Calculations on a substitutional zirconium impurity at the gallium site in zincblende GaAs (F-43m, #216) (charge 0, spin 1/2, about D2 symmetry, nucleus: As with 4 Ga at 2.44 to 2.46 Å, 6.2 Å from the atom with the most spin, mean of 4 alike) with r2SCAN on HSE06 geometries (remark: another electronic state than HSE06's) yield a quadrupole coupling eQVzz/h of ⁷⁵As of -3.28 MHz and a net spin on the atom (in its Voronoi cell) of -0.001 electrons.